Computed values

According to r2SCAN, wz-AlN with a cation-site In concentration of 4.17% (stress-free, one quasi-random Al46In2N48 cell) (remark: the same calculation in r2SCAN+rVV10 missed its lab check) has a k_t² of 6.1 %. At the PBEsol level, wz-Al0.67Sc0.33N with a cation-site La concentration of 8.33% (stress-free, one quasi-random Al28Sc16La4N48 cell) (remark: the same calculation in r2SCAN+rVV10 missed its lab check) shows a k_t² of 18.9 %. According to HSE06, (Li, Si)-codoped w-AlN with Li on 2.08% and Si on 4.17% of cation sites (stress-free, one quasi-random Al45Si2LiN48 cell) (remark: the same calculation in r2SCAN+rVV10 missed its lab check) has a k_t² of 7.2 %. According to PBEsol, wz-GaN with a cation-site B concentration of 4.17% ((0001) film at +3% biaxial strain, one quasi-random Ga46B2N48 cell) (remark: not checked against measurements) has a k_t² of 3.3 %. According to PBEsol, wz-Al0.67Sc0.33N with a cation-site B concentration of 16.7% ((0001) film at 0% biaxial strain, one quasi-random Al24Sc16B8N48 cell) (remark: the same calculation in r2SCAN+rVV10 missed its lab check) has a k_t² of 20.1 %. According to r2SCAN, wurtzite AlN with B on 8.33% of the cation sites, with the dopants filling adjacent basal planes in turn (stress-free, Al44B4N48 cell) (remark: the same calculation in r2SCAN+rVV10 missed its lab check) has a k_t² of 6.1 %. At the r2SCAN level, wurtzite GaN with Zn on 25% of the cation sites and Si on 25% of the cation sites (stress-free, one quasi-random Ga24Zn12Si12N48 cell) (remark: not checked against measurements) shows a k_t² of 1.4 %. According to r2SCAN+rVV10, (Zn, Sn)-codoped w-AlN with Zn on 4.17% and Sn on 4.17% of cation sites (stress-free, one quasi-random Al44Zn2Sn2N48 cell) (remark: this method missed its lab check) has a k_t² of 6.6 %. According to LDA, wurtzite GaN alloyed with Sc at 16.7% of cation sites, where Sc-containing and Sc-free basal cation planes alternate (stress-free, Ga40Sc8N48 cell) (remark: not checked against measurements) has a k_t² of 3.5 %. At the r2SCAN+rVV10 level, wz-BeO with a cation-site Mg concentration of 4.17% (stress-free, one quasi-random Be46Mg2O48 cell) (remark: not checked against measurements) shows a k_t² of 0.7 %. According to PBEsol, wz-GaN with a cation-site La concentration of 4.17% (stress-free, one quasi-random Ga46La2N48 cell) (remark: not checked against measurements) has a k_t² of 1.8 %. At the LDA level, wurtzite ZnO with Be on 50% of the cation sites (stress-free, one quasi-random Zn24Be24O48 cell) (remark: not checked against measurements; functionals disagree widely) shows a k_t² of 2.7 %. At the PBEsol level, (Be, Ge)-codoped w-AlN with Be on 16.7% and Ge on 16.7% of cation sites (stress-free, one quasi-random Al32Be8Ge8N48 cell) (remark: the same calculation in r2SCAN+rVV10 missed its lab check) shows a k_t² of 4.4 %. According to PBEsol, (Ga, La)-codoped w-AlN with Ga on 8.33% and La on 8.33% of cation sites (stress-free, one quasi-random Al40Ga4La4N48 cell) (remark: the same calculation in r2SCAN+rVV10 missed its lab check) has a k_t² of 7.0 %. At the r2SCAN+rVV10 level, wurtzite AlN with Mg on 16.7% of the cation sites and Ti on 16.7% of the cation sites ((0001) film at +2% biaxial strain, one quasi-random Al32Mg8Ti8N48 cell) (remark: this method missed its lab check) shows a k_t² of 24.0 %. At the LDA level, wurtzite Al0.75Sc0.25N with Be on 8.33% of the cation sites and O on 8.33% of the anion sites (stress-free, one quasi-random Al32Sc12Be4N44O4 cell) (remark: the same calculation in r2SCAN+rVV10 missed its lab check) shows a k_t² of 23.3 %. According to r2SCAN+rVV10, wurtzite AlN with Zn on 16.7% of the cation sites and Hf on 16.7% of the cation sites ((0001) film at +1% biaxial strain, one quasi-random Al32Zn8Hf8N48 cell) (remark: this method missed its lab check) has a k_t² of 16.7 %. At the PBEsol level, wurtzite ZnO with Se on 4.17% of the anion sites (stress-free, Zn48O46Se2 cell) (remark: not checked against measurements) shows a k_t² of 6.6 %. According to r2SCAN, (Zn, Ti)-codoped w-GaN with Zn on 12.5% and Ti on 12.5% of cation sites (stress-free, one quasi-random Ga36Zn6Ti6N48 cell) (remark: not checked against measurements) has a k_t² of 2.1 %. According to PBEsol, wurtzite ZnO with Ca on 25% of the cation sites ((0001) film at 0% biaxial strain, one quasi-random Zn36Ca12O48 cell) (remark: not checked against measurements) has a k_t² of 18.3 %. At the HSE06 level, wurtzite ZnO with Na on 4.17% of the cation sites and Ga on 4.17% of the cation sites (stress-free, one quasi-random Zn44Na2Ga2O48 cell) (remark: not checked against measurements) shows a k_t² of 7.3 %. According to r2SCAN+rVV10, wurtzite AlN co-doped with 12.5% Mg and 12.5% Hf on the cation sublattice, with the dopants restricted to every other basal plane (stress-free, Al36Mg6Hf6N48 cell) (remark: this method missed its lab check) has a k_t² of 10.4 %. At the PBEsol level, wz-GaN with a cation-site Y concentration of 8.33% ((0001) film at +3% biaxial strain, one quasi-random Ga44Y4N48 cell) (remark: not checked against measurements) shows a k_t² of 7.0 %. According to PBEsol, wz-ZnO with a cation-site Ca concentration of 8.33% ((0001) film at +3% biaxial strain, one quasi-random Zn44Ca4O48 cell) (remark: not checked against measurements) has a k_t² of 20.3 %.